monoclinic Ca1 Cu2 S3 Se1 Si1 (Cm) by r2SCAN+SOC → electron effective mass m* 0.38 m_e
Sc2RuPt (P4/mmm), +2% biaxial strain in the (100) plane by PET-OMAD-S (machine-learned potential) → mean atomic volume 16.8 A^3/atom